First-principles data

When CuNa₂Cl₃ in #139 is calculated with hybrid DFT (HSE06), the effective mass of electrons is 0.38 m_0.
We ran DFT (r2SCAN) on Bi₄Rh₃CoS₄ in #146 (remark: doubtful) and found that its effective mass of electrons is 0.59 m_0.